DFT results

With G0W0 from HSE06 (with r²SCAN's spin-orbit coupling added), we obtain for tetragonal BaAgPoF (P4/nmm) (start: HSE06) a least direct gap by G0W0 from HSE06 with spin-orbit coupling of 1.53 eV and an excess of the least direct gap over the band gap by G0W0 from HSE06 with spin-orbit coupling of 0.00 eV.
Calculations on orthorhombic Hg$_{3}$Zn$_{2}$Be$_{5}$Te$_{10}$ (C222) (start: HSE06) with G0W0 from HSE06 (with r²SCAN's spin-orbit coupling added) yield a least direct gap by G0W0 from HSE06 with spin-orbit coupling of 2.24 eV and an excess of the least direct gap over the band gap by G0W0 from HSE06 with spin-orbit coupling of 0.05 eV.
With G0W0 from HSE06 (with r²SCAN's spin-orbit coupling added), we obtain for monoclinic Rb$_{3}$AlO$_{3}$ (C2/m) (start: HSE06) a least direct gap by G0W0 from HSE06 with spin-orbit coupling of 5.87 eV and an excess of the least direct gap over the band gap by G0W0 from HSE06 with spin-orbit coupling of 0.00 eV.
Calculations on tetragonal GeO$_{2}$ (start: HSE06) with G0W0 from HSE06 (with r²SCAN's spin-orbit coupling added) yield a least direct gap by G0W0 from HSE06 with spin-orbit coupling of 4.83 eV and an excess of the least direct gap over the band gap by G0W0 from HSE06 with spin-orbit coupling of 0.00 eV.